{"compound": "3C-SiC", "space_group": "F-43m", "system": "Al on Si's site next to N on C's site, in its lowest form at each charge", "method": "DD-r²SCAN", "remark": "not checked against measurements", "lowest eigenvalue of the elastic dipole tensor in charge state 0 (positive for lattice expansion) [eV]": 0.6, "P_2 (q = 0), elastic dipole tensor eigenvalue with P_1 ≤ P_2 ≤ P_3 (positive for expansion) [eV]": 0.6, "largest eigenvalue of the defect force-dipole tensor at charge 0 (positive when the defect expands the lattice) [eV]": 0.9}
{"compound": "quartz (silicon dioxide)", "space_group": "#154", "system": "complex of H at an interstitial site and S substituting for O, ground-state configuration in each charge state", "method": "DD-r²SCAN", "remark": "not checked against measurements", "lowest eigenvalue of the elastic dipole tensor in charge state -1, with the Fermi level at the VBM (positive for lattice expansion) [eV]": 6.3, "second-largest principal value of the elastic dipole tensor P_ij at q = -1 with the Fermi level at the valence band edge (positive sign for expansion) [eV]": 8.2, "largest principal value of the elastic dipole tensor in charge state -1 with the Fermi level at the VBM (positive for lattice expansion) [eV]": 11.2}
{"compound": "cubic diamond (carbon)", "system": "complex of a C interstitial and Mg at a substitutional site, ground-state configuration in each charge state", "method": "hybrid DFT (HSE06)", "lowest eigenvalue of the elastic dipole tensor in charge state -2, with the Fermi level at the VBM (positive for lattice expansion) [eV]": 32.2, "second-largest principal value of the elastic dipole tensor P_ij at q = -2 with the Fermi level at the valence band edge (positive sign for expansion) [eV]": 43.4, "largest principal value of the elastic dipole tensor in charge state -2 with the Fermi level at the VBM (positive for lattice expansion) [eV]": 96.2}
{"compound": "Si2N2O", "space_group": "Cmc21", "system": "F on O's site next to F on O's site, in its lowest form at each charge", "method": "DFT (r2SCAN)", "remark": "the pair may not be bound; not checked against measurements", "lowest eigenvalue of the elastic dipole tensor in charge state -2, with the Fermi level at the VBM (positive for lattice expansion) [eV]": -19.2, "second-largest principal value of the elastic dipole tensor P_ij at q = -2 with the Fermi level at the valence band edge (positive sign for expansion) [eV]": -1.9, "largest principal value of the elastic dipole tensor in charge state -2 with the Fermi level at the VBM (positive for lattice expansion) [eV]": 2.1}
{"compound": "monoclinic zirconium dioxide", "system": "complex of Sr substituting for Zr and Ge substituting for Zr, ground-state configuration in each charge state", "method": "DD-r²SCAN", "remark": "not checked against measurements", "lowest eigenvalue of the elastic dipole tensor in charge state -2, with the Fermi level at the VBM (positive for lattice expansion) [eV]": 0.5, "second-largest principal value of the elastic dipole tensor P_ij at q = -2 with the Fermi level at the valence band edge (positive sign for expansion) [eV]": 9.4, "largest principal value of the elastic dipole tensor in charge state -2 with the Fermi level at the VBM (positive for lattice expansion) [eV]": 23.7}
{"compound": "cubic Y2O3", "space_group": "Ia-3", "system": "interstitial Hf, in the lowest form on its migration path", "method": "hybrid DFT (HSE06)", "remark": "not checked against measurements", "lowest eigenvalue of the elastic dipole tensor in charge state +2, with the Fermi level at the VBM (positive for lattice expansion) [eV]": 10.6, "second-largest principal value of the elastic dipole tensor P_ij at q = +2 with the Fermi level at the valence band edge (positive sign for expansion) [eV]": 10.6, "largest principal value of the elastic dipole tensor in charge state +2 with the Fermi level at the VBM (positive for lattice expansion) [eV]": 18.1}
{"compound": "monoclinic hafnia", "system": "complex of Al substituting for Hf and Al substituting for Hf, ground-state configuration in each charge state", "method": "hybrid DFT (HSE06)", "remark": "not checked against measurements", "lowest eigenvalue of the elastic dipole tensor in charge state -2, with the Fermi level at the VBM (positive for lattice expansion) [eV]": -21.0, "second-largest principal value of the elastic dipole tensor P_ij at q = -2 with the Fermi level at the valence band edge (positive sign for expansion) [eV]": -6.4, "largest principal value of the elastic dipole tensor in charge state -2 with the Fermi level at the VBM (positive for lattice expansion) [eV]": -4.3}
{"compound": "GaP (gallium(III) phosphide)", "system": "complex of Zn substituting for Ga and Cd substituting for Ga, ground-state configuration in each charge state", "method": "hybrid DFT (HSE06)", "remark": "not checked against measurements", "lowest eigenvalue of the elastic dipole tensor in charge state 0 (positive for lattice expansion) [eV]": -4.3, "P_2 (q = 0), elastic dipole tensor eigenvalue with P_1 ≤ P_2 ≤ P_3 (positive for expansion) [eV]": 8.2, "largest eigenvalue of the defect force-dipole tensor at charge 0 (positive when the defect expands the lattice) [eV]": 9.7}
{"compound": "ZnTe (zinc telluride)", "system": "F at an interstitial site, minimum-energy geometry along the jump path", "method": "DFT-PBEsol", "remark": "not checked against measurements", "lowest eigenvalue of the elastic dipole tensor in charge state -1, with the Fermi level at the VBM (positive for lattice expansion) [eV]": 0.3, "second-largest principal value of the elastic dipole tensor P_ij at q = -1 with the Fermi level at the valence band edge (positive sign for expansion) [eV]": 0.3, "largest principal value of the elastic dipole tensor in charge state -1 with the Fermi level at the VBM (positive for lattice expansion) [eV]": 1.2}
{"compound": "sapphire (aluminum oxide)", "system": "complex of Y substituting for Al and Ge substituting for Al, ground-state configuration in each charge state", "method": "hybrid DFT (HSE06)", "remark": "not checked against measurements", "lowest eigenvalue of the elastic dipole tensor in charge state -1, with the Fermi level at the VBM (positive for lattice expansion) [eV]": 19.7, "second-largest principal value of the elastic dipole tensor P_ij at q = -1 with the Fermi level at the valence band edge (positive sign for expansion) [eV]": 49.3, "largest principal value of the elastic dipole tensor in charge state -1 with the Fermi level at the VBM (positive for lattice expansion) [eV]": 51.2}
{"compound": "HfZrO4", "space_group": "Pc", "system": "Ta on Hf's site next to interstitial H, an ordered alloy, in its lowest form at each charge", "method": "DFT (r2SCAN)", "remark": "not checked against measurements", "lowest eigenvalue of the elastic dipole tensor in charge state -2, with the Fermi level at the VBM (positive for lattice expansion) [eV]": -0.6, "second-largest principal value of the elastic dipole tensor P_ij at q = -2 with the Fermi level at the valence band edge (positive sign for expansion) [eV]": 4.7, "largest principal value of the elastic dipole tensor in charge state -2 with the Fermi level at the VBM (positive for lattice expansion) [eV]": 15.2}
{"compound": "wurtzite GaN", "space_group": "P63mc", "system": "Fe on Ga's site next to Si on Ga's site, in its lowest form at each charge", "method": "DFT (r2SCAN)", "remark": "not checked against measurements", "lowest eigenvalue of the elastic dipole tensor in charge state +1, with the Fermi level at the VBM (positive for lattice expansion) [eV]": -7.4, "second-largest principal value of the elastic dipole tensor P_ij at q = +1 with the Fermi level at the valence band edge (positive sign for expansion) [eV]": -4.0, "largest principal value of the elastic dipole tensor in charge state +1 with the Fermi level at the VBM (positive for lattice expansion) [eV]": -3.0}
{"compound": "Si (silicon)", "system": "complex of N at an interstitial site and Se at a substitutional site, ground-state configuration in each charge state", "method": "DFT (r2SCAN)", "lowest eigenvalue of the elastic dipole tensor in charge state +1, with the Fermi level at the VBM (positive for lattice expansion) [eV]": 2.8, "second-largest principal value of the elastic dipole tensor P_ij at q = +1 with the Fermi level at the valence band edge (positive sign for expansion) [eV]": 4.3, "largest principal value of the elastic dipole tensor in charge state +1 with the Fermi level at the VBM (positive for lattice expansion) [eV]": 20.4}
{"compound": "wurtzite AlN", "space_group": "P63mc", "system": "Be on Al's site next to Ge on Al's site, in its lowest form at each charge", "method": "hybrid DFT (HSE06)", "remark": "not checked against measurements", "lowest eigenvalue of the elastic dipole tensor in charge state +1, with the Fermi level at the VBM (positive for lattice expansion) [eV]": -7.0, "second-largest principal value of the elastic dipole tensor P_ij at q = +1 with the Fermi level at the valence band edge (positive sign for expansion) [eV]": -6.4, "largest principal value of the elastic dipole tensor in charge state +1 with the Fermi level at the VBM (positive for lattice expansion) [eV]": 6.2}
{"compound": "zinc blende Si₀.₅Ge₀.₅", "space_group": "#216", "system": "Mn at an interstitial site, ordered alloy, lowest-energy configuration along the migration path", "method": "hybrid DFT (HSE06)", "remark": "not checked against measurements", "lowest eigenvalue of the elastic dipole tensor in charge state 0 (positive for lattice expansion) [eV]": 2.3, "P_2 (q = 0), elastic dipole tensor eigenvalue with P_1 ≤ P_2 ≤ P_3 (positive for expansion) [eV]": 2.3, "largest eigenvalue of the defect force-dipole tensor at charge 0 (positive when the defect expands the lattice) [eV]": 4.7}
{"compound": "diamond-cubic Ge", "space_group": "Fd-3m", "system": "Al on Ge's site next to N on Ge's site, in its lowest form at each charge", "method": "DFT (r2SCAN)", "lowest eigenvalue of the elastic dipole tensor in charge state -2, with the Fermi level at the VBM (positive for lattice expansion) [eV]": -14.5, "second-largest principal value of the elastic dipole tensor P_ij at q = -2 with the Fermi level at the valence band edge (positive sign for expansion) [eV]": -13.9, "largest principal value of the elastic dipole tensor in charge state -2 with the Fermi level at the VBM (positive for lattice expansion) [eV]": 4.6}